At the r2SCAN+rVV10 level, an inhibitor layer of 1,3-dimethylimidazol-2-ylidene (bound by IMe → C5H7N2* + ½ H2) on bare (110) face of molybdenum (1.54 nm² periodic slab, molecular surface concentration 0.7 nm⁻²) shows a fraction of the surface shadowed by the molecules' van der Waals spheres of 0.24, a diameter of the largest gap in the layer of 8.6 Å and an average height of each molecule's highest atom above the surface of 4.2 Å.